{"compound": "Mg4NiCu3", "space_group": "P4/mmm", "method": "r2SCAN", "electrons per atom (filled shells, Ni 3d)": 9.1, "band centre from the Fermi level (filled shells, Ni 3d) [eV]": -1.47, "electrons per atom (filled shells, Cu 3d)": 9.9, "band centre from the Fermi level (filled shells, Cu 3d) [eV]": -3.21}
{"compound": "Sr2Rh4InGe3", "space_group": "P-4m2", "method": "r2SCAN", "electrons per atom (filled shells, Ge 4s)": 1.5, "band centre from the Fermi level (filled shells, Ge 4s) [eV]": -9.14, "electrons per atom (filled shells, Ge 4p)": 2.9, "band centre from the Fermi level (filled shells, Ge 4p) [eV]": -3.43}
{"compound": "Na4Pu3SbS8", "space_group": "R-3m", "method": "r2SCAN", "electrons per atom (filled shells, Pu 6d)": 2.0, "electrons per atom (filled shells, Pu 5f)": 5.3, "band centre from the valence band top (filled shells, Pu 5f) [eV]": -0.63, "electrons per atom (filled shells, Sb 5s)": 1.9, "band centre from the valence band top (filled shells, Sb 5s) [eV]": -8.17, "electrons per atom (filled shells, Sb 5p)": 2.1}
{"compound": "Sc4Bi3Sb", "space_group": "P2/c", "method": "r2SCAN+rVV10", "electrons per atom (filled shells, Sc 3d)": 1.8, "band centre from the Fermi level (filled shells, Sc 3d) [eV]": -2.15, "electrons per atom (filled shells, Bi 6s)": 1.7, "band centre from the Fermi level (filled shells, Bi 6s) [eV]": -11.05, "electrons per atom (filled shells, Bi 6p)": 4.0, "band centre from the Fermi level (filled shells, Bi 6p) [eV]": -2.52}
{"compound": "RhIrPd", "space_group": "P-3m1", "method": "r2SCAN", "electrons per atom (filled shells, Rh 4d)": 8.1, "band centre from the Fermi level (filled shells, Rh 4d) [eV]": -2.95, "electrons per atom (filled shells, Ir 5d)": 7.8, "band centre from the Fermi level (filled shells, Ir 5d) [eV]": -4.00, "electrons per atom (filled shells, Pd 4d)": 9.3, "band centre from the Fermi level (filled shells, Pd 4d) [eV]": -2.81}
{"compound": "Rb3La3HfTe8", "space_group": "R-3m", "method": "r2SCAN+rVV10", "electrons per atom (filled shells, Rb 4p)": 6.0, "band centre from the valence band top (filled shells, Rb 4p) [eV]": -10.96, "electrons per atom (filled shells, La 5d)": 1.8, "electrons per atom (filled shells, La 4f)": 0.2, "band centre from the valence band top (filled shells, La 4f) [eV]": -0.83, "electrons per atom (filled shells, Hf 5d)": 2.6}
{"compound": "Sr6Pd3Pt", "space_group": "P21/m", "method": "r2SCAN", "electrons per atom (filled shells, Pd 4d)": 9.7, "band centre from the Fermi level (filled shells, Pd 4d) [eV]": -2.65, "electrons per atom (filled shells, Pt 5d)": 9.6, "band centre from the Fermi level (filled shells, Pt 5d) [eV]": -2.63}
{"compound": "PbLu2S4", "space_group": "Pnma", "method": "r2SCAN", "electrons per atom (filled shells, S 3p)": 4.7, "band centre from the valence band top (filled shells, S 3p) [eV]": -1.93}